1. zincblende Si₀.₅Ge₀.₅, Ga_Si–V_Si complex, ordered alloy, total magnetic moment 1 μB for q = 0 and 0 μB for q = -1: HISS (remark: the same atoms are lower as another defect; the spin is unsure; may be a broken-symmetry spin state; such values missed their lab check) relaxation energy (charge 0, from the geometry of charge -1) 0.17 eV, relaxation energy (charge -1, from the geometry of charge 0) 0.26 eV